DFT results

When the aqueous cleavage of the As-O bond of As(OH)2-OAs(OH)2 (a cluster model of the native oxide of a III-V compound of As) by F⁻ (1 M etchant, 3 more waters treated explicitly, associative channel) is calculated with PBE0-D3(BJ)/SMD//B3LYP-D4 (remark: this method missed its lab check; the vibrations don't confirm a saddle), the activation free energy from the separated reactants to the first transition state (As–F bond formation) at 25 °C is 56.2 kJ mol⁻¹.

When the reaction TaCp2* → Ta(cyclo[CCHCHCHCH])(Cp)* + H* on Si-terminated TaSi2(10-12) is calculated with rev-vdW-DF2 (remark: this method missed its lab check; the surface itself rearranges), the activation barrier relative to the adsorbed reactant is 0.35 eV.

We ran HSE06 on substitutional Sn on the Te site (Sn_Te) in 2H-MoTe2 (space group P63/mmc, No. 194) and found that its d_min(Sn–Mo), q = 0 is 2.71 angstrom, its displacement of Sn from the lattice site in charge state 0 is 0.30 angstrom, its d_min(Sn–Mo), q = -1 is 2.74 angstrom and its displacement of Sn from the lattice site in charge state -1 is 0.03 angstrom.

We ran B2GP-PLYP-D3(BJ)//ωB97X-D3(BJ) on the gas-phase dissociative electron attachment e⁻ + TeH(NEtMe) → TeH + NEtMe⁻ (remark: not checked against measurements) and found that its thermodynamic threshold (T = 0 K) is 1.08 eV.

When the gas-phase dissociative ionization e⁻ + Ir(MeCp)(C2H4)2 → Ir(C2H4)2⁺ + MeCp + 2 e⁻ is calculated with r2SCAN-D4//ωB97X-D3(BJ) (remark: not checked against measurements; a ground state's spin is unsure), the thermodynamic threshold (T = 0 K) is 11.01 eV.

We ran r2SCAN on a Zn atom (bonded to 4 O; 3.31 Å from the defect) at an O vacancy holding one H (charge -1; as H on metal; the missing O was bonded to 3 In and 1 Zn; nearest metals In at 1.7 Å, Zn at 2.0 Å, Zn at 2.2 Å, Zn at 2.7 Å and Zn at 3.0 Å) in amorphous In-Zn oxide (In:Zn = 1:3) (remark: not checked against measurements; a learned potential made the glass; it may ionize in a larger cell; metals trap two of the electrons, and in HSE06 such forms are almost never as stable as charge +1; without the cell's charged background, about 0.2 eV higher per unit of positive charge; with the core hole its sign may differ) and found that its Zn 1s BE shift (initial state only) vs. mean Zn BE of the defect-free film is -0.12 eV and its defect-induced initial-state shift in the Zn 1s binding energy of the same atom is -0.09 eV.

When the reaction Si-H + HF → Si-F + H2 of one molecule with one Si-H bond in hydrogenated amorphous silicon, with 10% H (modelled as H12Si108) (at one 1.5 Å bond picked for a low product, with the attacked Si bonded to 1 H and 3 Si, and the leaving H to 1 Si) is calculated with rev-vdW-DF2 on r2SCAN+rVV10 geometries (remark: not checked against measurements; a learned potential made the glass; some cells of the glass have a lower form), the energy of the molecular precursor state relative to the gas-phase molecule plus the empty glass is -0.30 eV.

When a two-atom system of uncharged Cd and I in free space (lowest state identified, negative values mean the iodine end is negative) is calculated with scalar-relativistic r2SCAN, the dipole at 0.8 Å internuclear separation is -0.10 D, the dipole at 0.9 Å internuclear separation is 0.36 D, the dipole at 1 Å internuclear separation is 0.97 D, the dipole at 1.1 Å internuclear separation is 1.35 D, the dipole at 1.2 Å internuclear separation is 1.24 D and the dipole at 1.3 Å internuclear separation is 1.01 D.